## reaction H2* → 2 H* on Ni-terminated δ-Ni2Si(100) (axes b < a < c) precovered with 5.7 SiCl per nm², 1.05 nm² cell
rev-vdW-DF2 results
H-H distance in the transition state (breaking bond): 1.27 Å
magnitude of the transition state's imaginary frequency (rigid slab): 867 cm-1
net Bader charge on the adsorbate in the transition state: -0.12 e
zero-point correction to the forward barrier: -0.10 eV